formula; space group; system; theory; remark; result
monoclinic Hf0.5Zr0.5O2, space group P21/c, with Al on 12.5% and W on 6.25% of cation sites; -; stress-free, one quasi-random Hf13Zr13Al4W2O64 cell; DFT-r2SCAN; -; "tr(ε^S)/3 (static, relative) 20.7; lowest principal low-frequency permittivity at constant strain, electronic plus ionic 15.8; intermediate principal clamped static permittivity ε^S 20.8; largest principal static εr at constant strain 25.5"
Cu3Al; Pmmn; Cl_Cu center, the 4e Cu site, with the a axis shorter than b; RPBE + defect scattering theory; not checked against measurements; average residual resistivity per at.% over crystal directions, dilute limit 14.5 μΩ cm per at.%